At the r2SCAN+rVV10 level, LaScO3 in its perovskite form (film orientation: (001), biaxial strain: +3%, SG: P21/m) (remark: not checked against measurements) shows an average bond length at the La sites of 2.528 Å, a shortest La–X bond (X = any bonded atom) of 2.387 Å, an effective CN of La atoms of 6.3, a Δr_max(La) from the ideal site of 0.27 Å, an average bond length at the Sc sites of 2.124 Å and a shortest Sc–X bond (X = any bonded atom) of 2.062 Å.
At the r2SCAN+rVV10 level, LaYbO3 with the ilmenite structure (R-3, stress-free) (remark: not checked against measurements; the ilmenite-type cell's phonons weren't tested) shows an average bond length at the La sites of 2.425 Å, an effective CN of La atoms of 5.7, an average bond length at the Yb sites of 2.231 Å and an effective CN of Yb atoms of 5.9.